DFT results

wurtzite GaN (space group P63mc), F on N's site next to Mn on Ga's site, charge +2, spin 2, about Cs symmetry, nucleus: Ga with 4 N at 1.94 to 1.98 Å, 3.14 Å from the atom with the most spin, mean of 2 alike
functional: r2SCAN on HSE06 geometries
remark: the isotropic part lacks core polarization; in a test radical the isotropic part was over 25% off the all-electron value
isotropic ⁶⁹Ga hyperfine coupling a: 18.9 MHz
axial ⁶⁹Ga hyperfine coupling b (A∥ = a + 2b): 1.28 MHz

β-Ga₂O₃, H–Ca defect pair (Hᵢ–Ca(Ga)), charge +1, spin 1/2, on the Ga site with 6 O at a mean 2.00 Å, about C1 symmetry, nucleus: Ga with 6 O at 1.94 to 2.07 Å, 2.07 Å from the atom with the most spin
functional: PBEsol on HSE06 geometries
remark: the isotropic part lacks core polarization
isotropic ⁶⁹Ga hyperfine coupling a: -37.3 MHz
axial ⁶⁹Ga hyperfine coupling b (A∥ = a + 2b): -0.32 MHz